Computed values

Within DFT (r2SCAN), FeThSi₃ (I4mm) is found to have an atomic volume of 16.5 Å^3/atom. Within r2SCAN+rVV10, the (110) surface of KTaMoO6 (P4bm) is found to have a surface energy per unit area of 1.00 J m-2. Os₂MgO₆ (C2/m) was studied in DFT (r2SCAN), where its compression modulus equals 167 GPa. Sb₂Po₂Se (R3̄m) was studied in r2SCAN+rVV10, where its formation energy from the elements equals -0.14 eV/atom.